Calculated properties

According to DFT-r2SCAN, ZrAg4 (space group Pnma) has a partial DOS of Zr 4d states at E_F per eV and Zr atom of 1.24 and a partial DOS of Ag 4d states at E_F per eV and Ag atom of 0.051.